DFT results

Zr12MnCoTe4 (P-62m) was studied in LDA, where its lattice constant a equals 7.680 angstrom, its lattice parameter c equals 7.072 angstrom, its ρ equals 7.901 g cm⁻³, its average nearest-neighbor distance equals 2.760 angstrom, its minimum first-shell distance around Mn equals 2.549 angstrom and its maximum distance from Mn to its first-shell neighbors equals 2.549 angstrom.
Cs2TlGaI3F3 (R3m) was studied in GGA-PBE, where its ρ equals 4.456 g cm⁻³, its average nearest-neighbor distance equals 2.790 angstrom, its lattice constant a equals 8.208 angstrom, its lattice parameter c equals 18.73 angstrom and its average distance from the I site to its first coordination shell equals 3.038 angstrom.
Within GGA-PBEsol, Mg3P2 (P-3m1) (+0.5% biaxial strain in the (0001) plane) is found to have an E(ε) − E(0) of 0.446 meV/atom and an average of the two in-plane principal stresses (tension taken as positive) of 0.745 GPa.
Ba2SnZrO6 (P4/mmm) was studied in AM05, where its isotropic shear modulus μ (Hill approximation) equals 95.77 GPa, its VRH Young's modulus equals 235.7 GPa, its elastic tensor component C11 equals 286.6 GPa, its elastic tensor component C12 equals 73.30 GPa and its elastic tensor component C13 equals 75.07 GPa.